## MgAu6Zn12 (R-3)
r²SCAN results
number of electrons in occupied 5d states per Au atom: 9.8
occupied Au 5d band centre relative to E_F: -5.33 eV
number of electrons in occupied 3d states per Zn atom: 10
occupied Zn 3d band centre relative to E_F: -7.81 eV

## PbPuRuO6 (P-31c)
r²SCAN results
E(VB) − E(VB−1) in the spin channel of the valence-band maximum: 0.04 eV

## IrPd2In3 (Cmmm)
r²SCAN results
volume: 17 A^3/atom

## C12H36Br8N6O2Pd3 (P-1)
r²SCAN+rVV10 shifted to the HSE06 gap results
refractive index for 589 nm light polarised at an angle of 15° to the b-axis: 1.84
refractive index at 589 nm at 49° to the c axis: 1.88
RI at 589 nm (vibration direction 44° from a): 1.95

## Y3PtAg2 (P-3m1)
r²SCAN results
volume: 23 A^3/atom

## Sc4PdPt2Ag (R-3m)
r²SCAN results
R at λ = 450 nm: 21 %
R at λ = 550 nm: 40 %
R at λ = 633 nm: 52 %
R at λ = 650 nm: 54 %

## Nb6C5O (C2/m)
r²SCAN results
partial DOS of Nb 4d states at E_F per eV and Nb atom: 0.68
partial DOS of C 2p states at E_F per eV and C atom: 0.14
partial DOS of O 2p states at E_F per eV and O atom: 0.14

## C10H13ClN3O3P (P-1)
r²SCAN+rVV10 results
electron DOS effective mass: 8.9 m_0
effective DOS N_c (T = 300 K): 6.7e+20 cm⁻³
gap to the next-higher conduction band: 0.04 eV
m_h*: 11 m_0
hole density-of-states effective mass: 10 m_0
valence band effective density of states N_v at 300 K: 7.9e+20 cm⁻³

## Rb2U2TiS6 (C2/m)
r²SCAN+rVV10 results
minimum titanium–sulfur bond distance d_min: 2.54 angstrom
minimum uranium–sulfur bond distance d_min: 2.73 angstrom
minimum rubidium–sulfur bond distance d_min: 3.29 angstrom

## Ta3NbGa2C2 (P3m1)
r²SCAN results
R at λ = 450 nm: 48 %
R at λ = 550 nm: 46 %
R at λ = 633 nm: 47 %
R at λ = 650 nm: 48 %

## Sr2TlN (Cmcm)
r²SCAN+rVV10 results
Im ε_inter at ħω = 0.5 eV: 21
Im ε_inter at ħω = 0.75 eV: 13
Im ε_inter at ħω = 1 eV: 7.3
Im ε_inter at ħω = 1.25 eV: 8.1
Im ε_inter at ħω = 1.5 eV: 12
Im ε_inter at ħω = 2 eV: 6.4

## CaMn2P2 (P-3m1)
r²SCAN results
Bader partial charge averaged over Ca sites: 1.45 e
Bader partial charge averaged over Mn sites: 0.89 e
Bader partial charge averaged over P sites: -1.61 e

## Ba3BiP (Pnma)
r²SCAN+rVV10 results
m_e* along a: 0.20 m_0
electron mass parallel to the c-axis: 0.23 m_0
m_e*[010]: 0.29 m_0

## LiFeP2O7 (P21)
r²SCAN+U results
main component V_zz of the EFG tensor at Li: 0.16 ×10²¹ V/m²
η_Q(Li): 0.57
magnitude of C_Q(Li): 0.155 MHz
highest-frequency Li NQR line: 0.081 MHz
main component V_zz of the EFG tensor at Fe: 1.81 ×10²¹ V/m²
η_Q(Fe): 0.11

## Sr2Pt3GaSn4 (P-4m2)
r²SCAN results
Im ε_inter at ħω = 3 eV: 7.6
Im ε_inter at ħω = 5 eV: 6.6

## CsK2LaBr6 (R3)
r²SCAN+rVV10 shifted to the HSE06 gap results
optical absorption edge at 1 μm⁻¹ (direct transitions only): 5.89 eV
calculated energy difference ΔE (absorption onset minus band gap): 0.07 eV
optical absorption edge at 10 μm⁻¹ (direct transitions only): 5.95 eV
α_dir(589 nm): 0.00 per μm
ideal solar cell efficiency η (thickness L = 0.5 μm, direct absorption): 0.0 %

## CuAlSnS4 (Imma)
r²SCAN results
energy separation between the two highest valence bands: 0.00 eV

## GdV2O4 (C2)
r²SCAN+U shifted to the HSE06 gap results
RI (long-wavelength limit): 2.61
high-frequency dielectric constant: 6.83
birefringence Δn at long wavelengths: 0.729
birefringence value (Δn) at λ = 589 nm: 1.793
optical absorption edge at 1 μm⁻¹ (direct transitions only): 1.49 eV
calculated energy difference ΔE (absorption onset minus band gap): 0.00 eV

## PtAg2Au6 (C2/m)
r²SCAN results
Im ε_inter at ħω = 0.5 eV: 67
Im ε_inter at ħω = 0.75 eV: 29
Im ε_inter at ħω = 1 eV: 14
Im ε_inter at ħω = 1.25 eV: 11
Im ε_inter at ħω = 1.5 eV: 11
Im ε_inter at ħω = 2 eV: 9.6

## NaBaBO3 (C2/m)
r²SCAN results
rate of change of the band gap with pressure: 71.9 meV/GPa
calculated slope of E_g versus the natural logarithm of volume: -5.02 eV
calculated derivative of the smallest direct gap with respect to ln V: -5.02 eV
hydrostatic bulk modulus: 69.8 GPa

## Zr2Ta3Ir (P63/mmc)
r²SCAN results
density of states at the Fermi level: 0.58 per eV per atom

## Tl3Ca2HgF9 (P-3m1)
r²SCAN shifted to the HSE06 gap results
n_o(589 nm): 1.74
refractive index at 589 nm for light polarized along c: 1.73

## NiMnSnSe3 (P21/m)
r²SCAN+rVV10 results
minimum nickel–selenium bond distance d_min: 2.27 angstrom
minimum nickel–tin bond distance d_min: 2.61 angstrom
minimum manganese–selenium bond distance d_min: 2.63 angstrom

## GdI2Cl (C2/m), 155Gd Mössbauer spectroscopy
r²SCAN+rVV10 results
isomer shift δ at the Gd site referred to a source embedded in SmPd3: 0.53 mm/s
e²qQ for Gd: -1.67 mm/s
main component V_zz of the EFG tensor at Gd: -3.79 ×10²¹ V/m²
η_Q(Gd): 0.67